| crystal | system | theory | remark | passivation reaction energy (negative if exothermic) exchanging atoms with hcp Mg and α-Ga (Fermi level at mid-gap of Al0.25Ga0.75N) [eV] |
|---|---|---|---|---|
| Ga dangling bond (backed by three N) with Mg in place of the Ga near the interface of Al2O3 on Al0.25Ga0.75N(0001) | 0.8 Å into the Al0.25Ga0.75N from interface 1, the Ga face, (0001), of Al0.25Ga0.75N against Al2O3 | HISS | one site in one model; a hybrid's energy for a metal is a doubtful reference; not checked against measurements | -0.90 |